| Compound | Symmetry | System | Method | Remark | Result |
|---|---|---|---|---|---|
| MgZn2O3 | P1 | neutral Zn vacancy (site 1 of 4), 24-atom cell | PBE+D3(BJ) | - | cell spin magnetic moment 2 μ_B; maximum local spin moment 0.443 μ_B |
| beta-Si3N4 | P63/m, no. 176 | substitutional aluminum on the silicon site, 1-in-12 replacement | DFT (PBE) | doubtful: the moment doesn't fit the electron count, so bands are partly filled on this k-mesh | cell spin magnetic moment 0.778 μ_B; maximum local spin moment 0.131 μ_B |
| GaTe | - | neutral gallium monovacancy (site 3 of 3) in a sheet, supercell of 36 atoms | PBE+D3 | doubtful | cell spin magnetic moment 0.000 μ_B; maximum local spin moment 0.000 μ_B |
| GeSi2N4 | I-42d, no. 122 | substitutional indium on the silicon site, 25% In doping | vdW-DF-cx | - | cell spin magnetic moment 0.999 μ_B; maximum local spin moment 0.197 μ_B |
| GaAlN2 | P3m1 | Pb substituting for Ga (site 1 of 2), 1 in 8 | DFT (r2SCAN) | doubtful: the moment doesn't fit the electron count, so bands are partly filled on this k-mesh | cell spin magnetic moment 0.875 μ_B; maximum local spin moment 0.215 μ_B |
| LiP5 | Pna21, no. 33 | substitutional silicon on the phosphorus site (site 5 of 5), 1-in-20 replacement | DFT (PBEsol) | - | cell spin magnetic moment 0.971 μ_B; maximum local spin moment 0.166 μ_B |
| Pb2ZrTiO6 | Pmm2 | P substituting for O (next to 2 Zr), 16.7% P | MS2 | doubtful: the moment doesn't fit the electron count, so bands are partly filled on this k-mesh | cell spin magnetic moment 0.521 μ_B; maximum local spin moment 0.166 μ_B |
| wurtzite MgTe | P63mc, no. 186 | substitutional arsenic on the tellurium site, 1-in-18 replacement | revTPSS | - | cell spin magnetic moment 1 μ_B; maximum local spin moment 0.221 μ_B |
| Zr3SiO8 | Cmmm, no. 65 | substitutional antimony on the zirconium site (site 2 of 2), 1-in-6 replacement | AM05 | doubtful | cell spin magnetic moment 0.258 μ_B; maximum local spin moment 0.032 μ_B |
| beta-Ge3N4 | - | neutral hydrogen in an interstitial position, supercell of 28 atoms | hybrid DFT (HSE06) | doubtful | cell spin magnetic moment 0.000 μ_B; maximum local spin moment 0.000 μ_B |
| novgorodovaite (CaCH2O3Cl) | - | neutral chlorine monovacancy, supercell of 32 atoms | DFT (PBE) | doubtful | cell spin magnetic moment 0.000 μ_B; maximum local spin moment 0.000 μ_B |
| TiSiC2 | P3m1, no. 156 | substitutional nitrogen on the carbon site (site 3 of 6), 4.17% N doping | DFT (LDA) | doubtful | cell spin magnetic moment 0.000 μ_B; maximum local spin moment 0.000 μ_B |
| GeSiC2 | P3m1, no. 156 | neutral carbon monovacancy (next to 4 Ge), supercell of 32 atoms | BLYP | doubtful | cell spin magnetic moment 0.423 μ_B; maximum local spin moment 0.138 μ_B |
| W4SSe7 | P3m1 | In substituting for W (site 1 of 4), 1 in 12 | r2SCAN+rVV10 | doubtful: the moment doesn't fit the electron count, so bands are partly filled on this k-mesh | cell spin magnetic moment 0.750 μ_B; maximum local spin moment 0.222 μ_B |
| InAl2Sb2As | P3m1, no. 156 | neutral antimony monovacancy (next to 3 Al and 1 In), supercell of 24 atoms | DFT (PBE) | doubtful: the moment doesn't fit the electron count, so bands are partly filled on this k-mesh | cell spin magnetic moment 0.778 μ_B; maximum local spin moment 0.161 μ_B |
| SnSiS2Se2 | C2, no. 5 | substitutional chlorine on the selenium site, 25% Cl doping | RPBE | - | cell spin magnetic moment 0.998 μ_B; maximum local spin moment 0.189 μ_B |
| InGaAl3N5 | R3m, no. 160 | substitutional mercury on the indium site, 1-in-4 replacement | DFT (PBE) | doubtful | cell spin magnetic moment 1 μ_B |
| HgMnO3 | Pm-3m, no. 221 | substitutional silver on the mercury site, 25% Ag doping | DFT (r2SCAN) | - | cell spin magnetic moment 12.35 μ_B; maximum local spin moment 2.354 μ_B |
| In2Al3Sb2As3 | Cm, no. 8 | substitutional silicon on the antimony site (next to 1 Al and 3 In), 1-in-6 replacement | HSEsol | doubtful | cell spin magnetic moment 0.000 μ_B; maximum local spin moment 0.000 μ_B |
| Rb3NbO8 | I-42m | neutral Rb vacancy (8-fold site), 24-atom cell | DFT (LDA) | - | cell spin magnetic moment 0.999 μ_B; maximum local spin moment 0.105 μ_B |
| WMoSe4 | P-6m2, no. 187 | substitutional vanadium on the tungsten site, 1-in-4 replacement | DFT (PBE) | doubtful: the moment doesn't fit the electron count, so bands are partly filled on this k-mesh | cell spin magnetic moment 0.641 μ_B; maximum local spin moment 0.436 μ_B |
| Ga2AlAsSb2 | Cm, no. 8 | neutral gallium monovacancy (site 3 of 4), supercell of 36 atoms | PBE0 | - | cell spin magnetic moment 1 μ_B; maximum local spin moment 0.132 μ_B |
| PbFCl-type BaFI | - | substitutional tellurium on the iodine site, 1-in-8 replacement | revPBE | - | cell spin magnetic moment 1 μ_B; maximum local spin moment 0.743 μ_B |
| WMoS2Se2 | P3m1, no. 156 | substitutional iodine on the selenium site (site 1 of 4), 1-in-12 replacement | PBE+D3(BJ) | doubtful | cell spin magnetic moment 0.249 μ_B; maximum local spin moment 0.053 μ_B |